DFT results

orthorhombic Ni3Zn3GaSb [Amm2, No. 38], pressure: 4 GPa
functional: PBEsol
calculated band gap: 0.00 eV

Zr2CN [P4/mmm], +3% uniaxial strain along [001], other dimensions held
functional: PBE
density of states within about 0.2 eV of the Fermi level: 0.261 states/eV per atom
mean Fermi velocity: 7.876 10⁵ m/s
energy relative to the unstrained cell: 15.79 meV/atom
uniaxial stress, positive in tension: 12.73 GPa

delafossite LuAgO2 [R-3m, No. 166]
functional: HSE06@PBE
calculated band gap: 3.62 eV

trigonal ordered ZnS0.5Se0.5 [P3m1, No. 156], pressure: 2 GPa
functional: PBEsol
volume: 20.2 Å³/atom

hexagonal WReS4 [P-6m2, No. 187], pressure: 1 GPa
functional: optB86b-vdW
net moment: 0.08 μB/atom

Ga4Sb3As [P-43m], -2% uniaxial strain along [001]
functional: LDA
volume: 26.2 Å³/atom

trigonal CrTaS2Se2 [P3m1, No. 156], biaxial ε∥ = +1.5%, (0001) plane
functional: rev-vdW-DF2
density of states within about 0.2 eV of the Fermi level: 0.575 states/eV per atom
energy relative to the unstrained cell: 5.596 meV/atom
mean in-plane stress, positive in tension: 3.090 GPa

rhombohedral GeBi2Sb2I2 [R-3m, No. 166]
functional: rev-vdW-DF2
lattice constant a: 4.374 Å
lattice constant c: 42.53 Å
density: 6.986 g/cm³
mean distance to the nearest neighbour: 3.105 Å
shortest distance from Ge to its first shell of neighbours: 2.996 Å
longest distance from Ge to its first shell of neighbours: 2.996 Å

tetragonal ordered AlP0.2As0.8 [I-4m2, No. 119], constrained to the Ga5PAs4 lattice
functional: HSE06
calculated band gap: 2.17 eV

rhombohedral La2ScAlO6 [R-3, No. 148]
functional: MACE-MPA-0 (machine-learned potential)
bulk modulus: 174 GPa

monoclinic ordered PdSi0.5Ge0.5 [P2_1, No. 4], -2% axial strain in the [010] direction
functional: r²SCAN
remark: doubtful: it relaxed to a cell whose proportions differ from the given one's by over 8%
volume: 16.1 Å³/atom

GeSi3O8 [C2/m], -3% biaxial strain in the (100) plane
functional: PBE
calculated smallest direct gap: 4.245 eV

orthorhombic GeTaCSn [Pmm2, No. 25], pressure: 4.5 GPa
functional: MS2
density of states within about 0.2 eV of the Fermi level: 0.458 states/eV per atom
mean Fermi velocity: 5.039 10⁵ m/s

alpha-alane, biaxial ε∥ = -1.6%, (0001) plane
functional: LDA
remark: without LO-TO splitting
top optical phonon: 1896 cm-1

tetragonal ordered Sc0.6Al0.4N [I4/mmm, No. 139]
functional: revPBE
calculated smallest direct gap: 0.353 eV

trigonal AgInOS [P3m1, No. 156], pressure: 2 GPa
functional: PW91
density of states within about 0.2 eV of the Fermi level: 0.421 states/eV per atom
mean Fermi velocity: 2.734 10⁵ m/s

tetragonal PbHfSb2S2 [P4mm, No. 99]
functional: PBEsol
remark: doubtful
density of states within about 0.2 eV of the Fermi level: 0.027 states/eV per atom

tetragonal ordered Cd0.2Zn0.8Te [I-4m2, No. 119], biaxial ε∥ = +1%, (001) plane
functional: PBE
calculated band gap: 0.87 eV

Heusler Ni2MnGe
functional: PBE
density of states within about 0.2 eV of the Fermi level: 0.672 states/eV per atom
mean Fermi velocity: 4.053 10⁵ m/s
spin polarisation near the Fermi level: -23.87 %
largest spin moment on one atom: 3.356 μB

rhombohedral GaYO3 [R-3c, No. 167], constrained to the GaInO3 lattice
functional: PBE
hole mass (harmonic mean over directions): 1.653 m_e

orthorhombic AuCuSn2 [Pmma, No. 51], -3% axial strain in the [010] direction
functional: SevenNet-0 (machine-learned potential)
energy relative to the unstrained cell: 1.799 meV/atom
uniaxial stress, positive in tension: -0.893 GPa

tetragonal AgLiO [P4/mmm, No. 123], pressure: 2.5 GPa
functional: PBEsol
remark: without LO-TO splitting
top optical phonon: 596 cm-1

tetragonal ordered CaZr0.5Ti0.5O3 [I4/m, No. 87], constrained to the Sr2ZrTiO6 lattice
functional: PBE
calculated band gap: 2.68 eV

FeCSe3 [R-3c]
functional: HSE06
largest spin moment on one atom: 2.193 μB